{"formula": "shorted MIM capacitor with a wurtzite Al0.67Sc0.33N(0001) dielectric and W(110) electrodes", "case": "8 cation planes thick, ordered alloy with zigzag chains of the rarer cation, bcc W strained to fit the film, abrupt single-domain model, with 1 N added for each outermost cation at its top interface, polarized toward the top interface", "xc": "PBEsol with a finer k-mesh on r2SCAN+rVV10 geometries", "remark": "not checked against measurements; includes any change in the interface's reconstruction", "ΔE(stoichiometric → N-rich interface), with N taken from N2 at 0 K, uncorrected [eV per N added]": -1.86}
{"formula": "polar Pca2_1 ZrO2(111) slab between the (0001) faces of two ruthenium electrodes shorted together", "case": "6 cation planes thick, hcp Ru strained to fit the film, abrupt single-domain model, polarization counted from cubic fluorite, with 1/2 N added for each outermost cation at its top interface, polarized toward the top interface", "xc": "PBEsol on r2SCAN+rVV10 geometries", "remark": "not checked against measurements; includes any change in the interface's reconstruction", "ΔE(stoichiometric → N-rich interface), with N taken from N2 at 0 K, uncorrected [eV per N added]": -1.12}